First-principles data

According to AM05, the (10-10) facet of Ga4Li2PtRh (R-3m, No. 166) (5.0 Å film) has a work function φ of 3.67 eV. According to SevenNet-l3i5 (machine-learned potential), TiPtNiAl3 (Amm2) (remark: doubtful: it relaxed to a cell whose proportions differ from the given one's by over 8%; without LO-TO splitting) has a top zone-centre optical mode of 363 cm-1. At the r²SCAN+D3(BJ) level, the V(S)^{×} defect (site 2 of 3) in HfS3SeSn (P3m1, No. 156) (24-atom cell) (remark: doubtful: the moment doesn't fit the electron count, so bands are partly filled on this k-mesh) shows a total spin magnetic moment of the cell of 1.537 μB and a largest local magnetic moment (spin contribution) of 0.224 μB. At the B3LYP level, a neutral Hg vacancy in CdHgTe2 (R3m) (28-atom cell) shows a total spin magnetic moment of the cell of 2 μB and a largest local magnetic moment (spin contribution) of 0.153 μB. At the GGA-PBE level, the Ag(Ni) defect in B2CLuNi2 (I4/mmm, No. 139) (1 in 10) shows a substitution energy of 2.04 eV. At the BLYP level, TiAuCu2 (P4/mmm) shows a density of states within about 0.2 eV of the Fermi energy of 0.762 states/eV per atom, an average v_F of 2.659 10⁵ m/s, a spin polarisation near the Fermi level of 25.98 % and a largest local magnetic moment (spin contribution) of 0.419 μB. According to GGA-PBE, the V(Al)^{×} defect in Al3GaN4 (P-43m, No. 215) (32-atom cell) has a total spin magnetic moment of the cell of 3 μB and a largest local magnetic moment (spin contribution) of 0.628 μB. According to PBE0@PBE, the (11-20) facet of BrMg2P (R3m, No. 160) (4.2 Å film) has a theoretical minimum direct band gap of 3.569 eV.